Simulation summary

Calculations on HfZrCu₂Ga₂ in P-6m2 (P-6m2 ordered phase, 75% dissimilar pairs) with rev-vdW-DF2 (remark: doubtful: it includes the strain energy of another functional's geometry) yield a relative energy vs. the P-6m2 ordering with 50% heteroatomic pairs of -11.86 meV/atom.